Computed values

According to r²SCAN+D3(BJ), an atomically thin sheet of β-As2Te3 (R-3m) (1L) has a cleavage energy of 0.38 J/m2.

At the r²SCAN+D3(BJ) level, an atomically thin sheet of ReW2S3Se3 (Cm) (2-layer-thick film) shows a cleavage energy of 0.50 J/m2.